1. amorphous In-Ga-Zn oxide (In:Ga:Zn = 1:1:2), O atom (bonded to 2 In and 2 Zn; to 1 In and 2 Zn without the defect; 3.56 Å from the defect) at an O vacancy holding one H (charge -1; as H on metal; the missing O was bonded to 1 In, 1 Ga and 2 Zn; nearest metals Zn at 2.0 Å, Ga at 2.0 Å, In at 2.1 Å, Zn at 2.3 Å and Zn at 3.4 Å): LAK on r2SCAN geometries (remark: such values missed their lab check; a learned potential made the glass; it may ionize in a larger cell; metals trap two of the electrons, and in HSE06 such forms are almost never as stable as charge +1) electric quadrupole coupling constant C_Q of the O-17 nucleus 2.02 MHz
2. amorphous InGaZnO₄ with a low mass density of 5.24 g cm⁻³, O atom (bonded to 2 Ga and 1 Zn; 3.59 Å from the defect) at an O vacancy (charge 0; the missing O was bonded to 1 In, 2 Ga and 1 Zn; nearest metals Zn at 1.7 Å, Ga at 1.8 Å, Ga at 1.9 Å, In at 2.5 Å and Zn at 3.7 Å): HSE06 on r2SCAN geometries (remark: such values missed their lab check; a learned potential made the glass) electric quadrupole coupling constant C_Q of the O-17 nucleus 3.75 MHz
3. non-crystalline In–Ga–Zn oxide with [In]:[Ga]:[Zn] = 4:1:1, O atom (bonded to 3 In and 1 Zn; 3.18 Å from the defect) at interstitial H (charge -1; as a hydroxyl; nearest metals Zn at 2.5 Å, In at 2.8 Å, In at 2.8 Å, Ga at 3.0 Å and Ga at 3.1 Å): HSE06 on r2SCAN geometries (remark: such values missed their lab check; a learned potential made the glass; it may ionize in a larger cell; metals trap two of the electrons, and in HSE06 such forms are almost never as stable as charge +1) electric quadrupole coupling constant C_Q of the O-17 nucleus -1.89 MHz
4. non-crystalline In–Ga–Zn oxide with [In]:[Ga]:[Zn] = 1:3:2, O atom (bonded to 4 Zn at 1.91 to 2.01 Å), defect-free, quenched sample 5: r²SCAN (remark: such values missed their lab check; a learned potential made the glass) electric quadrupole coupling constant C_Q of the O-17 nucleus 1.87 MHz, η (EFG) 0.81
5. amorphous In-Ga oxide (In:Ga = 1:2), O atom (bonded to 1 In and 2 Ga; 2.55 Å from the defect) at interstitial H (charge -1; as H on metal; nearest metals Ga at 1.5 Å, In at 3.0 Å, In at 3.0 Å, Ga at 3.1 Å and Ga at 3.2 Å): HSE06 on r2SCAN geometries (remark: such values missed their lab check; a learned potential made the glass; usually not the lowest form at this charge) electric quadrupole coupling constant C_Q of the O-17 nucleus 5.29 MHz
6. non-crystalline In–Ga–Zn oxide with [In]:[Ga]:[Zn] = 3:1:2, O atom (bonded to 1 In, 1 Ga and 1 Zn at 1.87 to 2.09 Å), defect-free, quenched sample 5: r2SCAN with semicore states (remark: such values missed their lab check; a learned potential made the glass) electric quadrupole coupling constant C_Q of the O-17 nucleus 3.80 MHz
7. amorphous In-Ga-Zn oxide (In:Ga:Zn = 2:2:1), O atom (bonded to 1 In, 1 Ga and 1 Zn at 1.80 to 2.08 Å), defect-free, quenched sample 4: LAK on r2SCAN geometries (remark: such values missed their lab check; a learned potential made the glass) electric quadrupole coupling constant C_Q of the O-17 nucleus 4.34 MHz
8. amorphous In-Ga-Zn oxide (In:Ga:Zn = 4:2:3), O atom (bonded to 1 In and 3 Zn; to 2 In and 1 Zn without the defect; 2.61 Å from the defect) at interstitial H (charge -1; as H on metal; nearest metals In at 1.7 Å, In at 2.1 Å, Zn at 2.9 Å, Ga at 3.0 Å and In at 3.1 Å): HSE06 on r2SCAN geometries (remark: such values missed their lab check; a learned potential made the glass; usually not the lowest form at this charge; the sign means little, as η is near 1) electric quadrupole coupling constant C_Q of the O-17 nucleus 3.90 MHz
9. non-crystalline In–Ga–Zn oxide with [In]:[Ga]:[Zn] = 10:1:1, O atom (bonded to 4 In at 2.11 to 2.57 Å), defect-free, quenched sample 1: HSE06 on r2SCAN geometries (remark: such values missed their lab check; a learned potential made the glass) electric quadrupole coupling constant C_Q of the O-17 nucleus 2.08 MHz
10. non-crystalline In–Ga–Zn oxide with [In]:[Ga]:[Zn] = 5:1:3, O atom (bonded to 1 In and 3 Zn at 2.01 to 2.20 Å), defect-free, quenched sample 3: HSE06 on r2SCAN geometries (remark: such values missed their lab check; a learned potential made the glass) electric quadrupole coupling constant C_Q of the O-17 nucleus 2.29 MHz
11. amorphous Ga₂O₃ (a-Ga₂O₃), O atom (bonded to 3 Ga; 3.99 Å from the defect) at interstitial H (charge -1; as a hydroxyl; nearest metals Ga at 2.6 Å, Ga at 2.6 Å, Ga at 2.8 Å, Ga at 2.9 Å and Ga at 3.1 Å): LAK on r2SCAN geometries (remark: such values missed their lab check; a learned potential made the glass; metals trap two of the electrons, and in HSE06 such forms are almost never as stable as charge +1; includes a lasting rearrangement of the glass) electric quadrupole coupling constant C_Q of the O-17 nucleus 4.51 MHz
12. amorphous InGaO_x (In/Ga = 3/1), O atom (bonded to 2 In and 1 Ga; 3.48 Å from the defect) at interstitial H (charge -1; as a hydroxyl; nearest metals Ga at 2.5 Å, Ga at 2.5 Å, In at 2.5 Å, In at 2.6 Å and In at 2.7 Å): r²SCAN (remark: such values missed their lab check; a learned potential made the glass; metals trap two of the electrons, and in HSE06 such forms are almost never as stable as charge +1) electric quadrupole coupling constant C_Q of the O-17 nucleus 4.60 MHz, η (EFG) 0.71